crystal, space group, case, theory, remark, result
zinc-blende aluminum arsenide, #216, "phosphorus in an interstitial position, in the lowest form on its migration path", HSE, a rival form or path lies close; a doubtful electronic state; not checked against measurements, "lowest eigenvalue of the elastic dipole tensor in charge state +1, with the Fermi level at the VBM (positive for lattice expansion) 4.4 eV; intermediate principal value of the elastic dipole tensor (positive = expansive) for charge state +1, Fermi level at the VBM 8.2 eV; elastic dipole tensor, max. principal value (q = +1, EF at VBM, > 0 for expansion) 17.0 eV"
alpha-alumina, #167, "substitutional silicon impurity at the aluminum site paired with interstitial oxygen, in its lowest form at each charge", DD-r2SCAN, not checked against measurements, "lowest eigenvalue of the elastic dipole tensor in charge state -3, with the Fermi level at the VBM (positive for lattice expansion) 5.5 eV; intermediate principal value of the elastic dipole tensor (positive = expansive) for charge state -3, Fermi level at the VBM 49.2 eV; elastic dipole tensor, max. principal value (q = -3, EF at VBM, > 0 for expansion) 55.1 eV"
MnP-type nickel monosilicide, #62, "substitutional niobium impurity at the nickel site paired with a nickel vacancy, in the lowest form on its migration path", GGA-PBEsol, a rival form or path lies close; not checked against measurements, "lowest principal value of the force dipole tensor (positive when it dilates the crystal) 2.6 eV; P2, elastic dipole tensor eigenvalue with P1 ≤ P2 ≤ P3 (positive for expansion) 5.1 eV; largest principal value of the elastic dipole tensor (positive for lattice expansion) 9.8 eV"
wurtzite zinc oxide, #186, "substitutional nitrogen impurity at the oxygen site paired with a substitutional nitrogen impurity at the oxygen site, in its lowest form at each charge", HSE, the pair may not be bound; not checked against measurements, "lowest eigenvalue of the elastic dipole tensor in charge state -2, with the Fermi level at the VBM (positive for lattice expansion) 1.6 eV; intermediate principal value of the elastic dipole tensor (positive = expansive) for charge state -2, Fermi level at the VBM 2.4 eV; elastic dipole tensor, max. principal value (q = -2, EF at VBM, > 0 for expansion) 3.2 eV"
monoclinic HfO2, P21/c, "C on O's site next to Si on Hf's site, in its lowest form at each charge", r²SCAN, the supercell may bias an open shell's anisotropy; not checked against measurements, "lowest eigenvalue of the elastic dipole tensor in charge state +3, with the Fermi level at the VBM (positive for lattice expansion) -4.6 eV; intermediate principal value of the elastic dipole tensor (positive = expansive) for charge state +3, Fermi level at the VBM 0.9 eV; elastic dipole tensor, max. principal value (q = +3, EF at VBM, > 0 for expansion) 8.0 eV"
CuAu-I ordered In0.5Ga0.5As, #115, "arsenic vacancy, an ordered alloy, in its lowest form at each charge", HSE, not checked against measurements, "lowest eigenvalue of the elastic dipole tensor in charge state +1, with the Fermi level at the VBM (positive for lattice expansion) -10.2 eV; intermediate principal value of the elastic dipole tensor (positive = expansive) for charge state +1, Fermi level at the VBM -3.3 eV; elastic dipole tensor, max. principal value (q = +1, EF at VBM, > 0 for expansion) 4.0 eV"
rutile germanium dioxide, -, "substitutional zinc impurity at the germanium site, in its lowest form at each charge", r²SCAN, the supercell may bias an open shell's anisotropy; not checked against measurements, "lowest eigenvalue of the elastic dipole tensor in charge state -1, with the Fermi level at the VBM (positive for lattice expansion) 4.6 eV; intermediate principal value of the elastic dipole tensor (positive = expansive) for charge state -1, Fermi level at the VBM 6.7 eV; elastic dipole tensor, max. principal value (q = -1, EF at VBM, > 0 for expansion) 12.6 eV"
quartz (silica), #154, "substitutional carbon impurity at the silicon site, in its lowest form at each charge", DD-r2SCAN, not checked against measurements, "P_min (q = 0), lowest principal value of the elastic dipole tensor Pij (P > 0 for expansion) -10.0 eV; median of the three elastic dipole tensor eigenvalues for the defect with charge 0 (positive when the crystal tends to expand) -7.9 eV; largest eigenvalue of the defect force-dipole tensor at charge 0 (positive when the defect expands the lattice) -3.6 eV"
BN, F-43m, "interstitial N, in its lowest form at each charge", DD-r2SCAN, not checked against measurements, "lowest eigenvalue of the elastic dipole tensor in charge state +1, with the Fermi level at the VBM (positive for lattice expansion) 18.7 eV; intermediate principal value of the elastic dipole tensor (positive = expansive) for charge state +1, Fermi level at the VBM 18.7 eV; elastic dipole tensor, max. principal value (q = +1, EF at VBM, > 0 for expansion) 42.2 eV"
diamond cubic Si, Fd-3m, "N on Si's site next to a vacancy of Si, in its lowest form at each charge", r²SCAN, the spin is unsure, "lowest eigenvalue of the elastic dipole tensor in charge state -1, with the Fermi level at the VBM (positive for lattice expansion) -41.8 eV; intermediate principal value of the elastic dipole tensor (positive = expansive) for charge state -1, Fermi level at the VBM -23.1 eV; elastic dipole tensor, max. principal value (q = -1, EF at VBM, > 0 for expansion) -7.3 eV"
β-silicon nitride, #176, "substitutional oxygen impurity at the nitrogen site paired with a silicon antisite on the nitrogen site, in its lowest form at each charge", r²SCAN, not checked against measurements, "P_min (q = 0), lowest principal value of the elastic dipole tensor Pij (P > 0 for expansion) 3.2 eV; median of the three elastic dipole tensor eigenvalues for the defect with charge 0 (positive when the crystal tends to expand) 21.7 eV; largest eigenvalue of the defect force-dipole tensor at charge 0 (positive when the defect expands the lattice) 27.3 eV"
HfZrO4, Pc, "N on O's site next to Si on Hf's site, an ordered alloy, in its lowest form at each charge", DD-r2SCAN, the supercell may bias an open shell's anisotropy; not checked against measurements, "lowest eigenvalue of the elastic dipole tensor in charge state +2, with the Fermi level at the VBM (positive for lattice expansion) -6.4 eV; intermediate principal value of the elastic dipole tensor (positive = expansive) for charge state +2, Fermi level at the VBM 2.2 eV; elastic dipole tensor, max. principal value (q = +2, EF at VBM, > 0 for expansion) 12.6 eV"
zinc-blende SiGe, F-43m, "interstitial W, an ordered alloy, in its lowest form at each charge", HSE, not checked against measurements, "lowest eigenvalue of the elastic dipole tensor in charge state +1, with the Fermi level at the VBM (positive for lattice expansion) 3.4 eV; intermediate principal value of the elastic dipole tensor (positive = expansive) for charge state +1, Fermi level at the VBM 3.4 eV; elastic dipole tensor, max. principal value (q = +1, EF at VBM, > 0 for expansion) 4.0 eV"
baddeleyite (zirconia), -, "substitutional copper impurity at the zirconium site, in its lowest form at each charge", DD-r2SCAN, the spin is unsure; not checked against measurements, "lowest eigenvalue of the elastic dipole tensor in charge state -1, with the Fermi level at the VBM (positive for lattice expansion) -8.2 eV; intermediate principal value of the elastic dipole tensor (positive = expansive) for charge state -1, Fermi level at the VBM 0.6 eV; elastic dipole tensor, max. principal value (q = -1, EF at VBM, > 0 for expansion) 1.0 eV"
wurtzite aluminum nitride, -, "substitutional rhenium impurity at the aluminum site, in its lowest form at each charge", DD-r2SCAN, not checked against measurements, "lowest eigenvalue of the elastic dipole tensor in charge state +1, with the Fermi level at the VBM (positive for lattice expansion) 4.6 eV; intermediate principal value of the elastic dipole tensor (positive = expansive) for charge state +1, Fermi level at the VBM 6.1 eV; elastic dipole tensor, max. principal value (q = +1, EF at VBM, > 0 for expansion) 6.5 eV"
3C-silicon carbide, #216, "substitutional phosphorus impurity at the silicon site paired with a carbon vacancy, in its lowest form at each charge", HSE, not checked against measurements, "lowest eigenvalue of the elastic dipole tensor in charge state +2, with the Fermi level at the VBM (positive for lattice expansion) -7.3 eV; intermediate principal value of the elastic dipole tensor (positive = expansive) for charge state +2, Fermi level at the VBM -7.3 eV; elastic dipole tensor, max. principal value (q = +2, EF at VBM, > 0 for expansion) 7.4 eV"